Computed values

At the rev-vdW-DF2 level, SiF₃I(ads) → SiF₃(ads) + I(ads) on tetragonal MoSi₂(110) (Mo/Si termination) (remark: DFT didn't follow the whole path) shows a silicon-iodine distance in the activated complex (bond being broken) of 2.56 Å, a ν_imag of the transition state (magnitude, slab frozen) of 67 cm-1, a net Bader charge of the adsorbate at the transition state of -0.19 e and a ZPVE correction to the forward barrier height of -0.02 eV.